First-principles data

1. SrCaGaGe in Amm2, no. 38: r²SCAN zz component of the Sr electric-field-gradient tensor in its principal axis system 0.65 ×10²¹ V/m², strontium electric field gradient (EFG) asymmetry parameter 0.27, Sr NQCC (absolute value) 4.79 MHz, highest-frequency Sr NQR line 0.793 MHz, zz component of the Ca electric-field-gradient tensor in its principal axis system -1.22 ×10²¹ V/m², calcium electric field gradient (EFG) asymmetry parameter 0.14
2. Rb2Cu2HgCl6 in C2/m, no. 12: r²SCAN+rVV10 ΔHf -1.29 eV per atom
3. Ba2Pd4InSb3 in P-4m2, no. 115: r²SCAN CIELAB lightness 75, colour parameter a* 4, yellowness (b*) 28, CIELAB chroma 28
4. Li2BaMg2Si2 in R-3m: r²SCAN number of electrons in occupied 5p states per Ba atom 6.0, barium 5p band centre (filled states only, Fermi level at zero) -13.96 eV, number of electrons in occupied 3p states per Si atom 4.4, silicon 3p band centre (filled states only, Fermi level at zero) -1.76 eV